First-principles data

1. niobium [Im-3m], substitutional Ta (Nb site) at the 1/2⟨111⟩ dislocation of edge character, 1/2⟨111⟩(110) slip system, dislocation line along ⟨112⟩, one defect every 8.0 Å along the dislocation: DFT-PBEsol dNN(Ta) at the dislocation core 2.76 angstrom, net charge of Ta at the dislocation core from Löwdin population analysis 0.09 e, distance of the lowest-energy site from the dislocation core centre 4.3 angstrom, Voronoi excess volume of its most favourable core site before segregation 2.0 %